Compound & Space group & Functional & ΔE$_f$ [eV/atom] \\
\hline
Mg4Zn2S4TeSe & Cm & HSE06 & -1.26 \\